DFT results

monoclinic HfO2 (P21/c), Ba on Hf's site next to W on Hf's site, charge -2, spin 1, about C1 symmetry, nucleus: Hf with 7 O at 2.06 to 2.27 Å, 3.41 Å from the atom with the most spin by DD-PBE0 on HSE06 geometries (remark: hardly checked against measurements for such a metal; the isotropic part lacks core polarization) → isotropic hyperfine coupling constant of ¹⁷⁷Hf 5.40 MHz, axial part (A∥ − A_iso)/2 of the ¹⁷⁷Hf hyperfine tensor -0.19 MHz